Simulation summary

OH-terminated α-Al<sub>2</sub>O<sub>3</sub>(0001) with a bridging-OH coverage of 15.3 per nm², reaction O-H* + SiMe3(OEt) → O-SiMe3* + EtOH (first ligand exchange), 1.37 nm² slab cell
functional: rev-vdW-DF2//r2SCAN+rVV10
remark: r2SCAN+rVV10 missed its lab check on barriers
activation barrier (from the adsorbed state): 1.54 eV
transition-state energy (relative to the separated reactants): 0.80 eV
reverse barrier (from an intermediate): 0.15 eV
overall barrier (largest rise from any state to a later one, desorption included): 2.24 eV

a-SiO<sub>2</sub>, 1.4 free OH per square nanometre, ligand transfer O* + Hhfac → O-H* + hfac*, which hands hfac to a top Si atom (originally bonded to 4 O), lateral cell area of 1.45 nm²
functional: ωB97M-V//r2SCAN+rVV10
remark: not checked against measurements; a higher saddle may lie on the way; one patch of a glass that a learned potential made; the barrier may be largely the molecule's release from another site; the site is in a strained three-membered ring; the surface is metastable, as it has a lower form
activation barrier (from the adsorbed state): 1.06 eV
transition-state energy (relative to the separated reactants): 0.08 eV
overall barrier (largest rise from any state to a later one): 1.06 eV